Calculated properties

[PBEsol] Ga3Al2Sb5 (space group R3m): density ρ = 5.029 g/cm^3, average distance from each atom to its closest neighbor = 2.651 angstrom, cell length a = 4.336 angstrom, cell parameter along the c axis = 53.05 angstrom, avg. NN distance at the Sb site (4 neighbors) = 2.654 angstrom